Calculated properties

Within RPBE//r²SCAN+rVV10, the reaction OH(surface) + HBr(g) → Br(surface) + H2O(g) on hydroxylated m-HfO2(001) [7.6 bridging OH nm⁻², 3.8 OH nm⁻² → Br] (surface area of 1.05 nm² per cell) (remark: not checked against measurements) is found to have an integral reaction energy at this coverage, averaged from zero coverage of -0.03 eV and a mean energy change of the reaction on going from 1.9 nm⁻² to this coverage of 0.03 eV.
The reaction 1/2 Cl2(g) → Cl(surface) on initially bare Al(111), after adsorbing 1.2 Cl per nm² (0.83 nm² cell) was studied in rev-vdW-DF2//r²SCAN+rVV10 (remark: r2SCAN+rVV10 missed its lab check), where its integral reaction energy at this coverage, averaged from zero coverage equals -2.14 eV.
The reaction 1/2 H2(g) → H(surface) on initially bare Cu(111), after adsorbing 9.1 H per nm² (0.66 nm² cell) was studied in rev-vdW-DF2//r²SCAN+rVV10 (remark: r2SCAN+rVV10 missed its lab check), where its integral reaction energy at this coverage, averaged from zero coverage equals -0.21 eV and its mean energy change of the reaction on going from 6.1 nm⁻² to this coverage equals -0.20 eV.
Within r²SCAN+rVV10, the reaction HF(g) → F(surface) + 1/2 H2(g) on initially bare Mo(100), after adsorbing 2.5 F per nm² (0.79 nm² cell) (remark: this method missed its lab check; a rebuilt layer, which a real surface needn't reach; r2SCAN+rVV10's magnetism here may be an artefact) is found to have an integral reaction energy at this coverage, averaged from zero coverage of -1.76 eV.
Within rev-vdW-DF2//r²SCAN+rVV10, the reaction O(surface) + F2(g) → 2 F(surface) + 1/2 O2(g) on fluorinated α-Al2O3(0001) surface bearing 15.3 bridging F/nm², after 2.9 O/nm² were each substituted by 2 F (surface area of 1.37 nm² per cell) (remark: not checked against measurements; a rebuilt layer, which a real surface needn't reach) is found to have an integral reaction energy at this coverage, averaged from zero coverage of -3.48 eV.
Within RPBE//r²SCAN+rVV10, the reaction 1/2 H2(g) → H(surface) on H-covered InP(110) at a coverage of 2.7 H atoms/nm², starting from the clean surface (surface area of 1.47 nm² per cell) (remark: r2SCAN+rVV10 missed its lab check on metals) is found to have an integral reaction energy at this coverage, averaged from zero coverage of -0.03 eV and a mean energy change of the reaction on going from 1.4 nm⁻² to this coverage of 0.06 eV.
The reaction Br(g) → Br(surface) on clean p(2×2)-reconstructed Si(100) surface with asymmetric (buckled) dimers after uptake of 8.5 Br atoms/nm² (surface area of 1.18 nm² per cell) was studied in HSE06//r²SCAN+rVV10 (remark: r2SCAN+rVV10 missed its lab check on metals; a rebuilt layer, which a real surface needn't reach), where its integral reaction energy at this coverage, averaged from zero coverage equals -2.91 eV.
Within HSE06//r²SCAN+rVV10, the reaction OH(surface) + 1/2 Cl2(g) → Cl(surface) + 1/2 O2(g) + 1/2 H2(g) on hydroxylated (010) face of beta-Ga2O3, originally bearing 5.8 terminal and 5.8 bridging OH per square nanometer, of which 8.7 per square nanometer are replaced by chlorine (surface area of 1.37 nm² per cell) (remark: not checked against measurements; a rebuilt layer, which a real surface needn't reach) is found to have an integral reaction energy at this coverage, averaged from zero coverage of 1.48 eV.
Within rev-vdW-DF2//r²SCAN+rVV10, the reaction HCl(g) → HCl(surface, split or whole) on AlN(10-10), with one NH2 on each top Al and one H on each top N, after adsorbing 4.3 HCl per nm² (surface area of 0.93 nm² per cell) (remark: not checked against measurements) is found to have an integral reaction energy at this coverage, averaged from zero coverage of -1.43 eV and a mean energy change of the reaction on going from 2.2 nm⁻² to this coverage of -1.30 eV.
Within r²SCAN+rVV10, the reaction OH(surface) + HF(g) → F(surface) + H2O(g) on hydroxylated anatase TiO2(001), with 4.7 terminal OH per nm², after replacing 3.1 OH per nm² by F (1.28 nm² cell) (remark: not checked against measurements; a rebuilt layer, which a real surface needn't reach) is found to have an integral reaction energy at this coverage, averaged from zero coverage of -0.39 eV and a mean energy change of the reaction on going from 1.6 nm⁻² to this coverage of -0.36 eV.
The reaction 1/2 Cl2(g) → Cl(surface) on initially bare Ni(111), after adsorbing 4.8 Cl per nm² (0.62 nm² cell) was studied in RPBE//r²SCAN+rVV10 (remark: r2SCAN+rVV10 missed its lab check; its electronic state is in doubt), where its integral reaction energy at this coverage, averaged from zero coverage equals -1.70 eV and its mean energy change of the reaction on going from 1.6 nm⁻² to this coverage equals -1.69 eV.
Within r²SCAN+rVV10, the reaction 1/2 Br2(g) → Br(surface) on Br-covered RuAl(110) at a coverage of 1.0 Br atoms/nm², starting from the clean surface (surface area of 1.00 nm² per cell) (remark: this method missed its lab check; r2SCAN+rVV10's magnetism here may be an artefact) is found to have an integral reaction energy at this coverage, averaged from zero coverage of -2.35 eV.
The reaction HF(g) → HF(surface, split or whole) on F-terminated rutile SnO2(110) (terminal fluorine 4.7 nm⁻², bridging fluorine 4.7 nm⁻²) with HF then adsorbed at a coverage of 1.6 nm⁻² (surface area of 1.29 nm² per cell) was studied in HSE06//r²SCAN+rVV10 (remark: not checked against measurements; sensitive to the slab's thickness), where its integral reaction energy at this coverage, averaged from zero coverage equals -0.25 eV and its mean energy change of the reaction on going from 0.8 nm⁻² to this coverage equals -0.26 eV.
Within RPBE//r²SCAN+rVV10, the reaction H(g) → H(surface) on initially clean Ir(100) after adsorption of 6.8 H atoms per nm² (surface area of 1.18 nm² per cell) (remark: r2SCAN+rVV10 missed its lab check) is found to have an integral reaction energy at this coverage, averaged from zero coverage of -2.80 eV.
The reaction H(g) → H(surface) on 4H-SiC(0001), with one H on each top Si atom, after adsorbing 8.1 H per nm² (surface area of 0.98 nm² per cell) was studied in HSE06//r²SCAN+rVV10 (remark: r2SCAN+rVV10 missed its lab check on metals; a rebuilt layer, which a real surface needn't reach; on the hexagonally stacked one of this polytype's two terraces), where its integral reaction energy at this coverage, averaged from zero coverage equals -2.13 eV.
Within HSE06//r²SCAN+rVV10, the reaction HBr(g) → HBr(surface, split or whole) on initially bare amorphous InGaZnO4, after adsorbing 7.7 HBr per nm² (1.16 nm² cell) (remark: not checked against measurements; a rebuilt layer, which a real surface needn't reach; one patch of a glass that a learned potential made) is found to have an integral reaction energy at this coverage, averaged from zero coverage of -1.61 eV and a mean energy change of the reaction on going from 6.0 nm⁻² to this coverage of -0.97 eV.